With HSE, we obtain for Ag2HgSnS2Se2 (C2) a formation energy per atom of -0.3 eV/atom.
Calculations on an isolated sheet of Zr4Se3Te5 (Pm) (1L) with MACE-MPA-0 (machine-learned potential) (remark: doubtful: it includes the strain energy of another functional's geometry) yield a formation energy per atom of -1.1 eV/atom.
With vdW-DF3-opt1, we obtain for Sc3AuIn2 (P4/mmm) (remark: doubtful: it includes the strain energy of another functional's geometry) a formation energy per atom of -0.6 eV/atom.
Calculations on FrGaSSe (P-1) with HSE yield a formation energy per atom of -1.1 eV/atom.